First-principles data

ordered CaAuP0.5Sb0.5 in #156, neutral vacant P site, 24-atom cell, from the pure elements
functional: PBEsol
formation energy: 2.06 eV

In6NP5 in #156, neutral N on the In site (site 1 of 6), 36-atom cell
functional: HISS
theoretical gap between filled and empty levels: 0.040 eV

Hf2GaC in #194
functional: HISS
density of states within about 0.4 eV of the Fermi level: 0.228 states/eV per atom

ZrPt2Si2 in #129
functional: r2SCAN
density of states within about 0.4 eV of the Fermi level: 0.370 states/eV per atom

MgZn6Se7 in #160, neutral vacant Zn site (site 3 of 6), 42-atom cell, from the pure elements
functional: PBEsol+D3
remark: doubtful: it includes the strain energy of another functional's geometry
formation energy: 3.40 eV

ScPdZn4 in #216, neutral Sc on the Zn site, 24-atom cell
functional: r2SCAN
mean outward shift of the defect site's first shell of neighbours: 0.074 Å
largest shift of a host atom: 0.125 Å

Ca2CoNiO2 in #121
functional: BLYP
density of states within about 0.4 eV of the Fermi level: 0.460 states/eV per atom
spin polarisation near the Fermi level: -83.60 %
largest spin moment on one atom: 0.920 μB

MgCuSb(10-10) slab in #186, 3.7 Å film
functional: r2SCAN+SOC
remark: doubtful: it includes the strain energy of another functional's geometry
surface energy: 0.82 J/m2

Sr2RuCuO6 in #146
functional: PBEsol
density of states within about 0.4 eV of the Fermi level: 0.536 states/eV per atom
spin polarisation near the Fermi level: 44.29 %
largest spin moment on one atom: 1.042 μB

Rh2Ni3, (001) film, about 13 Å thick ({110} on the underlying cubic axes), with Pt for the outermost Ni
functional: PBEsol
mean distance to the nearest neighbour: 2.544 Å
height between the outermost atoms: 11.93 Å
distance from a replaced site to the nearest atom of the rest of the film: 2.620 Å

Co3PtNi2(11-20) slab in #156, 3.8 Å film
functional: HSE06
remark: doubtful: the run may have ended in a false, metastable or unconverged electronic or spin state
work function: 4.41 eV

LaPd2Ga(10-10) slab in #166, 7.6 Å film
functional: r2SCAN
surface energy: 1.25 J/m2